## a-InGaZnO (In:Ga:Zn = 1:2:1), Ga atom (with a share of the trapped electrons; neighbours O at 1.86, 1.87 and 1.89 Å; nearest metal Ga at 2.49 Å; 5.09 Å from the defect) at interstitial H (charge -1; as a hydroxyl; nearest metals Zn at 2.3 Å, Ga at 2.6 Å, In at 2.7 Å, In at 2.7 Å and In at 2.8 Å)
HSE06 ΔSCF on r2SCAN geometries results
remark: not checked against measurements; a learned potential made the glass; metals trap two of the electrons, and in HSE06 such forms are almost never as stable as charge +1; includes a lasting rearrangement of the glass; without the cell's charged background, about 0.2 eV higher per unit of positive charge
core-level Ga 2p binding-energy shift (relative to its element's mean in the defect-free film): -0.64 eV

## a-InGaZnO (In:Ga:Zn = 2:3:1), Ga atom (neighbours O at 1.86, 1.90, 1.91 and 1.99 Å; H at 1.63 Å; nearest metal Ga at 3.00 Å; 1.63 Å from the defect) at an O vacancy with one H 2.9 Å away (charge -1; as H on metal; the missing O was bonded to 2 In and 2 Ga; the metals nearest to the vacant site are Zn at 0.9 Å, In at 2.2 Å, In at 2.4 Å, Ga at 2.6 Å and Zn at 3.4 Å)
LAK ΔSCF on r2SCAN geometries results
remark: not checked against measurements; a learned potential made the glass; metals trap two of the electrons, and in HSE06 such forms are almost never as stable as charge +1; without the cell's charged background, about 0.2 eV higher per unit of positive charge
core-level Ga 2p binding-energy shift (relative to its element's mean in the defect-free film): -0.35 eV

## Si3N4 on the polar faces of GaN, Ga atom (bonded to 1 H at 1.81 Å and 4 N at 1.97 to 2.02 Å; bonded to the added H; 4.0 Å into the GaN from the interface at the N face (000-1) of GaN) at interstitial H (charge -1; 4.7 Å into the GaN from the interface at the N face (000-1) of GaN) in a stack
HSE06 ΔSCF results
remark: atoms' shifts narrowly missed their lab check; one small model of the interface
core-level Ga 2p binding-energy shift (relative to the same atom without the defect): -0.70 eV

## a-Al2O3-coated a-In3GaZn2O8, Ga atom (bonded to 4 O at 1.81 to 1.86 Å; 3.4 Å from the defect's centre; 0.2 Å into the amorphous In3GaZn2O8 from the interface) at an O vacancy with added NH (charge +6; 0.6 Å into the amorphous In3GaZn2O8 from the interface) in a stack
r2SCAN ΔSCF on HSE06 geometries results
remark: atoms' shifts narrowly missed their lab check; one small model of the interface; includes a wider rearrangement of the stack; an unsure alignment; atoms move off their sites; the passivant doesn't stay bonded at the defect
core-level Ga 2p binding-energy shift (relative to the same atom without the defect): 0.67 eV